Simulation summary

r²SCAN run on Ta₅Hf (Cmmm) finished: per-atom electron population of the occupied Hf(5d) states = 3.1, centre of gravity of the occupied Hf 5d states with respect to the Fermi energy = -1.73 eV, per-atom electron population of the occupied Ta(5d) states = 4.0, centre of gravity of the occupied Ta 5d states with respect to the Fermi energy = -1.64 eV
r²SCAN run on InMg₂Y₈ (C2/m) finished: Y 4d projected DOS at the Fermi level (states/eV per Y atom) = 0.95, In 5s projected DOS at the Fermi level (states/eV per In atom) = 0.018, In 5p projected DOS at the Fermi level (states/eV per In atom) = 0.41
r²SCAN run on Al₂CuNi₃Zr₂ (P3m1) finished: per-atom electron population of the occupied Zr(4d) states = 3.1, centre of gravity of the occupied Zr 4d states with respect to the Fermi energy = -2.40 eV, per-atom electron population of the occupied Ni(3d) states = 8.8, centre of gravity of the occupied Ni 3d states with respect to the Fermi energy = -2.15 eV, per-atom electron population of the occupied Cu(3d) states = 9.6, centre of gravity of the occupied Cu 3d states with respect to the Fermi energy = -3.69 eV
r2SCAN+rVV10 run on PdCu₂Te₆ (P3̄1m) finished: mean Bader effective charge QB of Cu = 0.19 e, mean Bader effective charge QB of Pd = -0.18 e, mean Bader effective charge QB of Te = -0.03 e
r²SCAN run on InNi₂Sr (R3m) finished: unscreened Drude plasma energy = 3.38 eV, minimum principal-axis bare plasma energy ħω_p,min = 2.26 eV, lowest plasmon frequency = 10.36 eV, Q_LSP (−ε′/ε″) at 633 nm = 0.51, solar absorptance of an opaque sample = 41 %, VLT (10 nm film) = 35 %
r²SCAN run on GaPd₂Ce (Pnma) finished: DOS at EF = 0.67 per eV per atom
r²SCAN run on CuMgCa (Cmcm) finished: bulk modulus B = 43 GPa
r²SCAN run on Sc2Ru3Si4 (C2/c) finished: C44 = 113 GPa, C55 = 90.9 GPa, C66 = 87.3 GPa, C15 = 14.0 GPa, C25 = 2.7 GPa, C35 = 13.2 GPa
r2SCAN+rVV10 run on GaNiTe (R3̄m) finished: real part ε1 of the complex permittivity for 633 nm light = 1.9, imaginary dielectric function ε2(633 nm) = 14
r²SCAN run on Sr3In2Si4 (C2/m) finished: first-neighbor distance r(Si–Si) = 2.51 Å, closest In–Si contact distance = 2.63 Å, closest Sr–Si contact distance = 3.06 Å
HSE06 run on Nb₂CSb₂ (R3̄m) finished: theoretical electronic band gap = 0.00 eV
r2SCAN+U run on Fe₂YBa₃O₉ (P3̄m1) (remark: metallic, and in good metals electrons carry most of the heat) finished: Pugh's ratio B/G = 1.75, longitudinal elastic wave velocity (vl) = 6.05 km/s, transverse speed of sound = 3.45 km/s, Debye-averaged speed of sound = 3.83 km/s, Debye characteristic temperature = 479 K, minimal lattice thermal conductivity (k_min) = 1.3 W m⁻¹ K⁻¹